With r²SCAN, we obtain for CaZrN2 (R-3m) an E_f of -1.77 eV per atom. With PET-MAD-S 1.6 (machine-learned potential), we obtain for CuAu2 (#63) ((001) in-plane biaxial strain of -1%) an E(ε) − E(0) of 1.277 meV/atom and a mean in-plane stress (negative in compression) of -1.308 GPa. With r2SCAN+rVV10, we obtain for Ca2Ag2CuNi7 (Pm) a calculated band gap of 0.00 eV. Calculations on Ga3Ca3Si2SbO14 (#150) (+3% equibiaxial strain in (0001), other strain components zero) with GGA-PBEsol yield a conduction-band effective mass of 0.43 m_0. With PET-OMat-S (machine-learned potential), we obtain for Au3Pd4V (#69) (-3% equibiaxial strain in (001), other strain components zero) an E(ε) − E(0) of 32.75 meV/atom and a mean in-plane stress (negative in compression) of -11.93 GPa. With HSE, we obtain for Ru7Ni (#225) (remark: doubtful: it includes the strain energy of another functional's geometry) an E_f of 0.21 eV per atom. With HSE, we obtain for Mg2SiO4 (P-3m1) (-2.25% uniaxial strain along [1-100], other dimensions held) a calculated direct band gap of 6.785 eV and a median optical excitation energy of 14.52 eV. In experiments on unstrained Mg2SiO4 (forsterite, Pnma), the band gap is 8.7 eV (300 K, normal-incidence specular reflectance). With r²SCAN, we obtain for CrRuAs2 (#26) an electronic DOS in a window of about ±0.2 eV centered on the Fermi energy of 0.410 states/eV per atom, an electron spin polarization in an energy window around E_F of -34.87 % and a maximum local spin moment of 3.034 Bohr magnetons. Calculations on Cd6STe5 (P3m1) with HSE yield a strong-absorption onset (α = 10 μm⁻¹) of 2.942 eV, a reflectance at 589 nm of 22.66 %, a refractive index at 589 nm of 2.808, an imaginary refractive index (589 nm) of 0.146, a refractive index at 193 nm of 1.834 and an imaginary refractive index (193 nm) of 2.249. With r²SCAN, we obtain for SnInO3 (#162) a conduction-band effective mass of 0.23 m_0. Calculations on Al4Ni2Mn (#166) (at the lattice parameters of MnPt2Al4) with GGA-PBEsol yield a magnetic moment of 0.34 Bohr magnetons per atom. Calculations on CoV4Nb (#216) with HSE yield an electronic DOS in a window of about ±0.2 eV centered on the Fermi energy of 0.546 states/eV per atom, an electron spin polarization in an energy window around E_F of 28.07 % and a maximum local spin moment of 2.257 Bohr magnetons.